Simulation summary

| crystal | space group | system | theory | remark | result |
|---|---|---|---|---|---|
| tetragonal zirconium dioxide | - | C-for-Zr substitution | HSE | - | nearest-neighbor C-O distance (charge state -4) 1.41 Å; C off-site displacement, q = -4 2.18 Å |
| zircon-type hafnium orthosilicate | - | C-for-Si substitution | HSE | this charge state isn't settled | nearest-neighbor C-O distance (charge state +2) 1.25 Å; C off-site displacement, q = +2 0.52 Å; nearest-neighbor C-O distance (charge state +1) 1.28 Å; C off-site displacement, q = +1 0.58 Å; nearest-neighbor C-O distance (charge state 0) 1.41 Å; C off-site displacement, q = 0 0.00 Å |
| HfZrO4 | P-1 | C on O's site, an ordered alloy, on the 2i site with 1 Hf + 2 Zr + 1 O neighbours at a mean 2.20 Å | HSE | - | nearest-neighbor C-O distance (charge state +6) 1.27 Å; C off-site displacement, q = +6 2.44 Å; nearest-neighbor C-O distance (charge state +4) 1.30 Å; C off-site displacement, q = +4 1.19 Å; nearest-neighbor C-O distance (charge state +3) 1.38 Å; C off-site displacement, q = +3 1.03 Å |
| t-hafnia | - | C-for-O substitution | DD-RSH-CAM | - | nearest-neighbor C-O distance (charge state +6) 1.25 Å; C off-site displacement, q = +6 1.98 Å; nearest-neighbor C-Hf distance (charge state -2) 2.08 Å; C off-site displacement, q = -2 0.20 Å |